Q: What does HSE give for Pb2Fe2OS2F2 (space group I4/mmm, No. 139) (at p = 4 GPa)?
A: The total magnetic moment per atom is 0.89 μB per atom.

Task: estimate the r²SCAN result for TaCo (space group Pm-3m, No. 221) (remark: not the ground state).
Answer: total magnetic moment per atom 0.92 μB per atom

Q: What does optB88-vdW give for SrCaMn4Ge4 (space group Cmmm, No. 65)?
A: The total magnetic moment per atom is 1.19 μB per atom.

Task: estimate the LDA (VWN) result for MnIr2 (space group Cmmm, No. 65).
Answer: total magnetic moment per atom 0.74 μB per atom

Q: What does optB88-vdW+U give for PdFeOTe (space group P4/nmm, No. 129)?
A: The total magnetic moment per atom is 1.03 μB per atom.

Q: What does optB86b-vdW+U give for Rb2MnI4 (space group I4/mmm) (-2.25% biaxial strain in the (001) plane)?
A: The total magnetic moment per atom is 0.00 μB per atom.

Task: estimate the r²SCAN+rVV10 result for VNiPt2 (space group P4/mmm, No. 123).
Answer: total magnetic moment per atom 0.28 μB per atom

Q: What does mBEEF give for NiTaF6 (space group Fm-3m)?
A: The total magnetic moment per atom is 0.19 μB per atom.